We ran r2SCAN+U on CuF6Ni (space group R-3) and found that its C15 is -1.4 GPa. We ran r2SCAN+rVV10 on C14H20Cl2N2Na2O7S2 (space group C2) and found that its C11 is 33.8 GPa, its C12 is 10.0 GPa, its C13 is 11.7 GPa, its C22 is 30.7 GPa, its C23 is 12.8 GPa and its C33 is 24.3 GPa. When Al7Cu16Zr6 (space group Fm-3m) is calculated with r2SCAN, the C11 is 244 GPa, the C12 is 91.7 GPa and the C44 is 91.1 GPa. We ran r2SCAN on As4Ba3Pd4 (space group Pmmm) and found that its C11 is 123 GPa, its C12 is 47.4 GPa, its C13 is 68.6 GPa, its C22 is 101 GPa, its C23 is 44.9 GPa and its C33 is 132 GPa. We ran r2SCAN+rVV10 on Cs3S4V (space group Pnma) and found that its C44 is 5.8 GPa, its C55 is 7.9 GPa and its C66 is 5.1 GPa. We ran r2SCAN+U on CrFeO4Zn spinel (space group Imma) and found that its C11 is 309 GPa, its C12 is 112 GPa, its C13 is 152 GPa, its C22 is 319 GPa, its C23 is 151 GPa and its C33 is 263 GPa. When Ag6F12Pd (space group R-3) is calculated with r2SCAN, the C11 is 78.7 GPa, the C12 is 55.4 GPa, the C13 is 57.6 GPa, the C33 is 95.3 GPa, the C44 is 11.1 GPa and the C14 is 0.2 GPa. We ran r2SCAN+rVV10 on InTe2Y3 (space group Immm) and found that its C11 is 92.5 GPa, its C12 is 15.4 GPa, its C13 is 65.6 GPa, its C22 is 157 GPa, its C23 is 15.8 GPa and its C33 is 105 GPa. We ran r2SCAN+rVV10 on C13H14Br2 (space group P-1) and found that its C44 is 9.0 GPa, its C55 is 2.4 GPa, its C66 is 7.2 GPa, its C14 is -1.3 GPa, its C15 is -0.6 GPa and its C16 is -0.1 GPa. When Al2CaCu3 (space group Cmmm) is calculated with r2SCAN, the C44 is 65.3 GPa, the C55 is 55.7 GPa and the C66 is 50.8 GPa. When P4Sr5 (space group Cmce) is calculated with r2SCAN+rVV10, the C11 is 97.2 GPa, the C12 is 20.6 GPa, the C13 is 22.1 GPa, the C22 is 98.7 GPa, the C23 is 24.8 GPa and the C33 is 95.6 GPa. We ran r2SCAN+rVV10 on YAsS3 (space group Ama2) and found that its C44 is 28.5 GPa, its C55 is 8.6 GPa and its C66 is 12.8 GPa. We ran r2SCAN on MnPtSb2Ti2 (space group R3m) and found that its C11 is 190 GPa, its C12 is 72.8 GPa, its C13 is 65.8 GPa, its C33 is 197 GPa, its C44 is 57.1 GPa and its C14 is -7.8 GPa. When Ba3Cl2In2O5 (space group I4/mmm) is calculated with r2SCAN, the C11 is 140 GPa, the C12 is 85.1 GPa, the C13 is 40.1 GPa, the C33 is 86.5 GPa, the C44 is 28.8 GPa and the C66 is 67.2 GPa. We ran r2SCAN on CaIn8 (space group I4/mmm) (remark: elastically unstable) and found that its C11 is 55.1 GPa, its C12 is 31.7 GPa, its C13 is 38.9 GPa, its C33 is 44.1 GPa, its C44 is 8.1 GPa and its C66 is -2.6 GPa. When CaO5Ti2 (space group Pmmn) is calculated with r2SCAN, the C11 is 207 GPa, the C12 is 87.3 GPa, the C13 is 57.0 GPa, the C22 is 163 GPa, the C23 is 24.9 GPa and the C33 is 69.9 GPa. When CaMg6NiO8 (space group P4/mmm) is calculated with r2SCAN+U, the C11 is 294 GPa, the C12 is 85.0 GPa, the C13 is 91.2 GPa, the C33 is 306 GPa, the C44 is 128 GPa and the C66 is 124 GPa. When Eu3Ga4Ge6 (space group C2/m) is calculated with r2SCAN, the C44 is 52.0 GPa, the C55 is 43.9 GPa, the C66 is 54.5 GPa, the C15 is -2.9 GPa, the C25 is -3.1 GPa and the C35 is -1.3 GPa. We ran r2SCAN+U on AlO4Ti2 (space group I-4) (remark: elastically unstable) and found that its C11 is 322 GPa, its C12 is 146 GPa, its C13 is 140 GPa, its C33 is 292 GPa, its C44 is 23.0 GPa and its C66 is 95.0 GPa. When Cs4O3Pb (space group P2_1) is calculated with r2SCAN+rVV10, the C46 is 0.0 GPa. We ran r2SCAN on Al8Fe9Sc2 (space group R-3m) and found that its C11 is 289 GPa, its C12 is 75.9 GPa, its C13 is 26.0 GPa, its C33 is 276 GPa, its C44 is 63.6 GPa and its C14 is -0.3 GPa. When C5NbZr5 (space group C2/m) is calculated with r2SCAN, the C11 is 421 GPa, the C12 is 102 GPa, the C13 is 121 GPa, the C22 is 442 GPa, the C23 is 101 GPa and the C33 is 409 GPa. When CaSe4Y2 (space group P2/m) is calculated with r2SCAN+rVV10, the C46 is 6.6 GPa. We ran r2SCAN on apatite-type ClEu5O12P3 and found that its C11 is 122 GPa, its C12 is 39.9 GPa, its C13 is 58.0 GPa, its C33 is 159 GPa and its C44 is 41.2 GPa. When C18H8N4Se2Te2 (space group P-1) is calculated with r2SCAN+rVV10, the C44 is 11.5 GPa, the C55 is 9.8 GPa, the C66 is 5.7 GPa, the C14 is 1.1 GPa, the C15 is 1.5 GPa and the C16 is 0.2 GPa. We ran r2SCAN on La4CoCd (space group F-43m) and found that its C11 is 58.8 GPa, its C12 is 38.8 GPa and its C44 is 17.8 GPa. We ran r2SCAN on LaZn3Ga3 (space group P21/m) and found that its C46 is -9.0 GPa. We ran r2SCAN+rVV10 on Ag3In2GaSe6 (space group C2) and found that its C46 is 0.2 GPa. We ran r2SCAN on EuHO12P4 (space group P-1) and found that its C45 is -2.1 GPa, its C46 is -6.0 GPa and its C56 is -1.1 GPa. We ran r2SCAN on Cu4Ni4Zn (space group I4/mmm) and found that its C11 is 319 GPa, its C12 is 82.8 GPa, its C13 is 151 GPa, its C33 is 241 GPa, its C44 is 112 GPa and its C66 is 34.9 GPa. When beta-BaZn2As2 (space group I4/mmm) is calculated with r2SCAN, the C11 is 126 GPa, the C12 is 15.8 GPa, the C13 is 28.5 GPa, the C33 is 95.3 GPa, the C44 is 18.7 GPa and the C66 is 21.7 GPa. We ran r2SCAN on Y2HfN3 (space group Immm) and found that its C44 is 143 GPa, its C55 is 165 GPa and its C66 is 146 GPa.